Computed values

K2Ni2Si2O7 in P-31m / r²SCAN / maximum spin magnetic moment on a single atom: 1.710 μB
MoS2 (molybdenum disulphide), free-standing 2D crystal / RPBE / electron affinity χ: 4.28 eV
Eu2SnTiO6 in P4/mmm / LDA (remark: doubtful) / density of electronic states g(E) within roughly 0.2 eV on either side of the Fermi level: 0.455 states/eV per atom / electron spin polarization in an energy window around E_F: 85.92 %
LaPbAlTiO6 in F-43m, cubic / r²SCAN / cell length a: 7.723 Å / density: 7.455 g/cm³ / average nearest-neighbor distance: 2.075 Å
HfNi5 in F-43m, +3% uniaxial strain along [110] / GGA-PBE (remark: doubtful) / electron spin polarization in an energy window around E_F: -17.10 % / maximum spin magnetic moment on a single atom: 0.203 μB
SnNiPF in P4/mmm / GGA-PBEsol / net magnetic moment μ: 0.20 Bohr magnetons per atom
baddeleyite-type titanium dioxide in P21/c, monoclinic, +3% biaxial strain in the (100) plane, other dimensions held / rSCAN (remark: doubtful: it includes the strain energy of another functional's geometry) / E_strained − E_unstrained: 14.96 meV/atom
double perovskite Ba2CoMoO6 / GGA-PBE (remark: not the ground state) / lowest zone-centre optic mode frequency (negative when imaginary): 113.6 1/cm
Sn3Se4S2, sheet, +2% uniaxial strain in its plane, at right angles to a shortest lattice vector / GGA-PBE / hole effective mass (harmonic mean over directions): 0.459 mₑ / E_strained − E_unstrained: 2.855 meV/atom / uniaxial stress (tension positive): 1.081 N/m
Co2ZrSi6 in P-3m1, trigonal / PET-OMat-S (machine-learned potential) / formation energy: -0.43 eV atom⁻¹
Gd4Rh4Si3 in C2/c, monoclinic / PBE+U / net magnetic moment μ: 2.61 Bohr magnetons per atom
CsKCrO3 in Cmce, orthorhombic / PBE+U / cell length a: 5.926 Å / b-axis length: 11.90 Å / unit-cell parameter c: 14.81 Å
Li2BiF5 in I4/m, tetragonal / AM05 (remark: without LO-TO splitting) / highest optical phonon frequency at Γ: 715 1/cm
CsSrWNbO6 in F-43m, cubic / SevenNet-l3i5 (machine-learned potential) (remark: without LO-TO splitting) / highest optical phonon frequency at Γ: 594 1/cm
Ta3Nb3C2N in P3, trigonal / r²SCAN / formation energy: -0.80 eV atom⁻¹
CrMnB8 in C2/m, monoclinic, +1.5% biaxial strain in the (001) plane / GGA-PBEsol / atomic volume: 7.4 Å³/atom